| compound | symmetry | case | method | remark | result |
|---|---|---|---|---|---|
| orthorhombic TiSi₂ (titanium disilicide) | Fddd | free-standing (001) slab, 1.49 nm thick,, a < b < c, 7 atomic layers thick, T = 300 K, transport along [1-10], projected onto atomic spheres | r²SCAN | - | G_layer/G_total (ballistic, layer 7 from the top, Ti/Si) 22.3 % |
| hexagonal TaN (tantalum nitride) | P-6m2 | free-standing (10-10) slab, 0.51 nm thick,, 4 atomic planes, asymmetric terminations, upper face ending in Ta, 300 K, conduction in the [0001] direction, site-projected within atomic spheres | r²SCAN | a lower magnetic state may have been missed | relative contribution of atomic layer 1 from the top (tantalum) to the ballistic conductance 76.5 %; relative contribution of atomic layer 2 from the top (nitrogen) to the ballistic conductance 7.6 %; relative contribution of atomic layer 3 from the top (tantalum) to the ballistic conductance 12.1 %; relative contribution of atomic layer 4 from the top (nitrogen) to the ballistic conductance 3.7 % |
| cubic Cu (copper) | Fm-3m | free-standing (111) slab, 1.86 nm thick,, 9 atomic layers thick, top surface covered by an ordered nitrogen overlayer at 9 atoms nm⁻², T = 300 K, current ∥ [10-1], from atomic-sphere projections | r²SCAN | the adsorbed layer is unstable against desorbing as molecules | G_layer/G_total (ballistic, layer 6 from the top) 10.7 %; G_layer/G_total (ballistic, layer 7 from the top) 10.8 %; G_layer/G_total (ballistic, layer 8 from the top) 10.6 %; G_layer/G_total (ballistic, layer 9 from the top) 10.6 % |
| cubic CoSi₂ (cobalt disilicide) | Fm-3m | free-standing (111) slab, 1.84 nm thick,, 18-atomic-layer slab, Si-terminated on both sides, unrelaxed spacing of 0.77 Å to the subsurface Co layer, T = 300 K, transport along [10-1], projected onto atomic spheres | r²SCAN | - | relative contribution of atomic layer 7 from the top (silicon) to the ballistic conductance 1.6 %; relative contribution of atomic layer 8 from the top (cobalt) to the ballistic conductance 12.0 %; relative contribution of atomic layer 9 from the top (silicon) to the ballistic conductance 1.4 % |
| Al | Fm-3m | free-standing 0.87 nm diameter [100] nanowire, 15 atoms per repeat, 300 K, current along the wire, by projection on atomic spheres | r²SCAN | - | ballistic conductance projected onto the under-coordinated atoms, normalised to the total 85.0 % |
| NiAl | Pm-3m | free-standing 1.82 nm thick (110) film, 9 atomic layers, with 8.6 N atoms/nm² adsorbed in an ordered layer on the top face, 300 K, current along [001], by projection on atomic spheres | r²SCAN | the adsorbed layer is unstable against desorbing as molecules | G_layer/G_total (ballistic, layer 6 from the top, Al/Ni) 10.6 %; G_layer/G_total (ballistic, layer 7 from the top, Al/Ni) 11.4 %; G_layer/G_total (ballistic, layer 8 from the top, Al/Ni) 11.5 %; G_layer/G_total (ballistic, layer 9 from the top, Al/Ni) 12.6 % |
| NbAs | I41md | free-standing 1.21 nm thick (100) film, 7 atomic layers, 300 K, current along [010], by projection on atomic spheres | r²SCAN | magnetic here, unlike the bulk, perhaps spuriously; functionals differ widely on its moments; very sensitive to the Fermi level | G_layer/G_total (ballistic, layer 7 from the top, Nb/As) 21.5 % |
| tetragonal CuAl₂ (copper dialuminide) | I4/mcm | free-standing (110) slab, 1.84 nm thick,, [001] transport at 300 K, 17-atomic-layer slab with two Al-terminated surfaces, each cleaved 1.35 Å above the underlying Al layer, top side carrying an ordered F adlayer of 4.9 × 10¹⁴ atoms/cm², from projections onto atom-centered spheres | r²SCAN | - | proportion of the total ballistic conductance G_bal in the fluorine adlayer 0.7 %; relative contribution of atomic layer 1 from the top (aluminum) to the ballistic conductance 3.6 %; relative contribution of atomic layer 2 from the top (aluminum) to the ballistic conductance 2.1 %; relative contribution of atomic layer 3 from the top (copper) to the ballistic conductance 11.4 %; relative contribution of atomic layer 4 from the top (aluminum) to the ballistic conductance 2.2 %; relative contribution of atomic layer 5 from the top (aluminum) to the ballistic conductance 5.6 % |
| hexagonal MoP (molybdenum phosphide) | P-6m2 | free-standing (0001) slab, 1.75 nm thick,, 11 atomic layers, Mo-terminated on both sides, ordered N adlayer of 5.5 atoms/nm² on the top surface, T = 300 K, transport along [11-20], projected onto atomic spheres | r²SCAN | - | proportion of the total ballistic conductance G_bal in the nitrogen adlayer 0.6 %; relative contribution of atomic layer 1 from the top (molybdenum) to the ballistic conductance 15.8 %; relative contribution of atomic layer 2 from the top (phosphorus) to the ballistic conductance 0.7 %; relative contribution of atomic layer 3 from the top (molybdenum) to the ballistic conductance 14.4 %; relative contribution of atomic layer 4 from the top (phosphorus) to the ballistic conductance 0.6 %; relative contribution of atomic layer 5 from the top (molybdenum) to the ballistic conductance 13.8 % |
| orthorhombic NiSi (nickel monosilicide) | Pnma | free-standing (100) slab, 0.77 nm thick,, 12 atomic layers thick, terminated on each side by Si 0.87 Å above the next Ni plane before relaxation, ordered top-side N adsorption at 5.4×10¹⁴ atoms/cm², [010] transport at 300 K, resolved by projection onto atom-centered spheres | r²SCAN | partly reconstructed from the ideal cut | relative contribution of atomic layer 6 from the top (nickel) to the ballistic conductance 10.4 %; relative contribution of atomic layer 7 from the top (nickel) to the ballistic conductance 10.4 %; relative contribution of atomic layer 8 from the top (silicon) to the ballistic conductance 3.2 %; relative contribution of atomic layer 9 from the top (silicon) to the ballistic conductance 3.4 %; relative contribution of atomic layer 10 from the top (nickel) to the ballistic conductance 14.6 %; relative contribution of atomic layer 11 from the top (nickel) to the ballistic conductance 16.4 % |
| Nb | Im-3m | free-standing 3.05 nm thick (110) film, 13 atomic layers, 300 K, current along [1-1-1], by projection on atomic spheres | r²SCAN | - | G_layer/G_total (ballistic, layer 1 from the top) 7.6 %; G_layer/G_total (ballistic, layer 2 from the top) 6.1 %; G_layer/G_total (ballistic, layer 3 from the top) 7.8 %; G_layer/G_total (ballistic, layer 4 from the top) 8.0 %; G_layer/G_total (ballistic, layer 5 from the top) 8.2 %; G_layer/G_total (ballistic, layer 6 from the top) 8.3 % |
| hexagonal WC (tungsten carbide) | P-6m2 | unsupported nanowire of diameter 1.33 nm with its axis along [0001], made, 38 atoms per unit cell, composition W₁₉C₁₉, T = 300 K, transport along the wire axis, projected onto atomic spheres | r²SCAN | partly reconstructed from the ideal cut; magnetic here, unlike the bulk, perhaps spuriously; functionals differ widely on its moments; the k-mesh may miscount a channel | ballistic conductance projected onto the under-coordinated atoms, normalised to the total 69.0 % |
| orthorhombic IrSi (iridium monosilicide) | Pnma | unsupported nanowire of diameter 0.62 nm with its axis along [100], made, 12 atoms per unit cell, composition Ir₆Si₆, T = 300 K, transport along the wire axis, projected onto atomic spheres | r²SCAN | magnetic here, unlike the bulk, perhaps spuriously; functionals differ widely on its moments | ballistic conductance projected onto the under-coordinated atoms, normalised to the total 99.0 % |
| PtAl | P213 | free-standing 1.71 nm thick (100) film, 14 atomic layers, both faces Al/Pt-terminated and cut 0.92 Å above the next Al/Pt layer, 300 K, current along the less conductive in-plane <100> axis, by projection on atomic spheres | r²SCAN | - | G_layer/G_total (ballistic, layer 1 from the top, Al/Pt) 10.3 %; G_layer/G_total (ballistic, layer 2 from the top, Al/Pt) 9.9 %; G_layer/G_total (ballistic, layer 3 from the top, Al/Pt) 5.1 %; G_layer/G_total (ballistic, layer 4 from the top, Al/Pt) 6.3 %; G_layer/G_total (ballistic, layer 5 from the top, Al/Pt) 4.0 %; G_layer/G_total (ballistic, layer 6 from the top, Al/Pt) 4.6 % |
| CoAl | Pm-3m | free-standing 0.42 nm thick (100) film, 3 atomic layers, both faces Al-terminated, 300 K, current along [010], by projection on atomic spheres | GGA-PBEsol | - | relative contribution of atomic layer 1 from the top (aluminum) to the ballistic conductance 10.8 %; relative contribution of atomic layer 2 from the top (cobalt) to the ballistic conductance 78.5 % |
| orthorhombic TiSi (titanium monosilicide) | Pnma | free-standing (100) slab, 0.65 nm thick,, 8-atomic-layer slab, Ti-terminated on both sides, unrelaxed spacing of 0.86 Å to the subsurface Si layer, T = 300 K, transport along [010], projected onto atomic spheres | r²SCAN | very sensitive to the Fermi level | relative contribution of atomic layer 7 from the top (silicon) to the ballistic conductance 2.8 %; relative contribution of atomic layer 8 from the top (titanium) to the ballistic conductance 27.7 % |
| cubic RhAl (rhodium aluminide) | Pm-3m | free-standing (111) slab, 1.8 nm thick,, 21-atomic-layer slab, Al termination on both surfaces, 300 K, current ∥ [10-1], atomic-sphere projection | r²SCAN | - | relative contribution of atomic layer 7 from the top (aluminum) to the ballistic conductance 0.9 %; relative contribution of atomic layer 8 from the top (rhodium) to the ballistic conductance 7.7 %; relative contribution of atomic layer 9 from the top (aluminum) to the ballistic conductance 0.7 %; relative contribution of atomic layer 10 from the top (rhodium) to the ballistic conductance 6.9 %; relative contribution of atomic layer 11 from the top (aluminum) to the ballistic conductance 0.6 % |
| Ag | Fm-3m | free-standing 1.9 nm thick (111) film, 8 atomic layers, 300 K, current along [10-1], by projection on atomic spheres | r²SCAN | - | G_layer/G_total (ballistic, layer 1 from the top) 12.5 %; G_layer/G_total (ballistic, layer 2 from the top) 12.4 %; G_layer/G_total (ballistic, layer 3 from the top) 12.6 %; G_layer/G_total (ballistic, layer 4 from the top) 12.5 % |
| tetragonal WSi₂ (tungsten disilicide) | I4/mmm | free-standing (101) slab, 2.97 nm thick,, 30-atomic-layer slab, Si-terminated on both sides, unrelaxed spacing of 0.99 Å to the subsurface W layer, T = 300 K, transport along [010], projected onto atomic spheres | r²SCAN | - | relative contribution of atomic layer 1 from the top (silicon) to the ballistic conductance 2.7 %; relative contribution of atomic layer 2 from the top (tungsten) to the ballistic conductance 19.1 %; relative contribution of atomic layer 3 from the top (silicon) to the ballistic conductance 0.8 %; relative contribution of atomic layer 4 from the top (silicon) to the ballistic conductance 1.1 %; relative contribution of atomic layer 5 from the top (tungsten) to the ballistic conductance 10.8 %; relative contribution of atomic layer 6 from the top (silicon) to the ballistic conductance 0.7 % |
| Ir | Fm-3m | free-standing 0.92 nm diameter [111] nanowire, 31 atoms per repeat, 300 K, current along the wire, by projection on atomic spheres | r²SCAN | a lower magnetic state may have been missed; magnetic here, unlike the bulk, perhaps spuriously; functionals differ widely on its moments | ballistic conductance projected onto the under-coordinated atoms, normalised to the total 81.0 % |
| cubic RuAl (ruthenium aluminide) | Pm-3m | free-standing (110) slab, 0.63 nm thick,, 3 atomic layers thick, top surface covered by an ordered fluorine overlayer at 7.9 atoms nm⁻², T = 300 K, current ∥ [001], from atomic-sphere projections | r²SCAN | - | proportion of the total ballistic conductance G_bal in the fluorine adlayer 1.0 %; G_layer/G_total (ballistic, layer 1 from the top, Al/Ru) 30.5 %; G_layer/G_total (ballistic, layer 2 from the top, Al/Ru) 35.0 %; G_layer/G_total (ballistic, layer 3 from the top, Al/Ru) 33.5 % |
| tetragonal TaAs (tantalum arsenide) | I4₁md | free-standing (112) slab, 1.8 nm thick,, 16 atomic planes, asymmetric terminations, upper face ending in Ta, 300 K, conduction in the [1-10] direction, site-projected within atomic spheres | r²SCAN | magnetic here, unlike the bulk, perhaps spuriously; functionals differ widely on its moments; very sensitive to the Fermi level | relative contribution of atomic layer 1 from the top (tantalum) to the ballistic conductance 30.7 %; relative contribution of atomic layer 2 from the top (arsenic) to the ballistic conductance 2.8 %; relative contribution of atomic layer 3 from the top (tantalum) to the ballistic conductance 13.1 %; relative contribution of atomic layer 4 from the top (arsenic) to the ballistic conductance 2.1 %; relative contribution of atomic layer 5 from the top (tantalum) to the ballistic conductance 8.5 %; relative contribution of atomic layer 6 from the top (arsenic) to the ballistic conductance 1.3 % |
| hexagonal Ru (ruthenium) | P6₃/mmc | free-standing (0001) slab, 2.99 nm thick,, 14 atomic layers thick, top surface covered by an ordered nitrogen overlayer at 7.9 atoms nm⁻², T = 300 K, current ∥ [11-20], from atomic-sphere projections | r²SCAN | - | G_layer/G_total (ballistic, layer 6 from the top) 7.2 %; G_layer/G_total (ballistic, layer 7 from the top) 7.3 %; G_layer/G_total (ballistic, layer 8 from the top) 7.2 %; G_layer/G_total (ballistic, layer 9 from the top) 6.9 %; G_layer/G_total (ballistic, layer 10 from the top) 7.3 %; G_layer/G_total (ballistic, layer 11 from the top) 7.0 % |
| Au | Fm-3m | free-standing 1.04 nm diameter [110] nanowire, 14 atoms per repeat, 300 K, current along the wire, by projection on atomic spheres | r²SCAN | - | ballistic conductance projected onto the under-coordinated atoms, normalised to the total 72.0 % |